DFT results

formula, space group, method, result
LiCu2P2, "I4/mmm, #139", r²SCAN, "electrical resistivity due to phonon scattering at 300 K in the direction of highest conductivity, calculated with r²SCAN 8.52 uOhm cm; maximum-to-minimum directional resistivity ratio from the r²SCAN functional 1.3; r2SCAN electron-phonon resistivity at 77 K in the Ziman approximation 1.37 uOhm cm; phonon-limited TCR at 300 K 0.384 % per K; Drude momentum relaxation time at T = 300 K calculated with r²SCAN 20.3 fs; unscreened plasma frequency ωp from the r²SCAN functional 4.90 eV"
monoclinic InGaO3, -, r2SCAN+rVV10, net magnetization 0.0 μ_B/atom
RbYO2, "P6_3/mmc, #194", "Pollmann-Büttner model on r2SCAN+rVV10, with the ions' screening", direct exciton binding energy including phonon screening 0.2381 eV; phonon-screened direct exciton radius 3.8 Å
B8S15, "Cm, #8", "r2SCAN with independent particles and HSE06's gap, at long wavelengths", IPA birefringence Δn(0) in the static limit 0.448; long-wavelength refractive index (IPA) 1.80